First-principles data

When a neutral Ga vacancy in BaZnGa [P-6m2] (24-atom cell) is calculated with r2SCAN, the mean outward shift of the defect site's first shell of neighbours is 0.238 Å and the largest shift of a host atom is 0.238 Å.
We ran r2SCAN on a (11-20) slab of GaAlPAs [P3m1, no. 156] (film 7.8 angstroms in thickness) and found that its calculated band gap is 1.89 eV.